DFT results

At the hybrid DFT (HSE06) level, the FeCoSi (0 1 0) surface (#62) (thickness t = 3.7 Å) shows a calculated band gap of 0.0 eV.